Simulation summary

Nb6Mo5Mn in Immm, (001) surface plane, 20.2 Å thick; r2SCAN; theoretical band gap Eg 0.0 eV
Mg3Bi2 in R-3c; LAK; theoretical band gap Eg 0.0 eV; vs observed: Mg3Bi2 (amorphous): optical gap = 0.26 eV (film, 85 K, as deposited, unannealed, optical absorption)
Ba2Y2AgAuTe6 in Amm2; rMS-RPBEl; theoretical band gap Eg 0.9 eV
Zr3O in P6322, (11-20) surface, 14.0 Å film; HSE06; theoretical band gap Eg 0.0 eV
ZrMoN in P4/nmm, (100) surface, 4.8 Å film; r2SCAN; theoretical band gap Eg 0.0 eV
Sr2Ca2SbBiO in I4mm, (100) surface plane, 7.1 Å thick; r²SCAN+rVV10; theoretical band gap Eg 0.0 eV
TiMoAl4, (001) film, about 12 Å thick ({001} on the underlying tetragonal axes), with Nb for the outermost Ti; HSE06; theoretical band gap Eg 0.0 eV
Ti2WCo3Ge3 in Amm2, (010) surface, 5.2 Å film; PBEsol; theoretical band gap Eg 0.0 eV
RbK3Na2Li2Te4 in Fmm2; r2SCAN; theoretical band gap Eg 2.8 eV
Ru2CuAl3 in Pmma; HSE06; theoretical band gap Eg 0.0 eV
L12 Ni3Fe; TM; theoretical band gap Eg 0.0 eV
Sr4Sb2N, (100) film, ~10 Å thick, indexed on the ordered crystal's axes, outermost Sb replaced by As; HSE06; theoretical band gap Eg 0.0 eV
NbRhCuIn in F-43m, (110) surface, 4.4 Å film; vdW-DF3-opt2; theoretical band gap Eg 0.0 eV
HgB2C8N8 in P-3m1, sheet, 1 ML; HSE12+SOC; theoretical band gap Eg 6.9 eV
HgSnBi2, (11-20) film, ~9 Å thick ({110} of the parent cubic lattice); r2SCAN; theoretical band gap Eg 0.0 eV
Hf2N2Se in Immm, (100) surface, 7.1 Å film; HSE06; theoretical band gap Eg 2.2 eV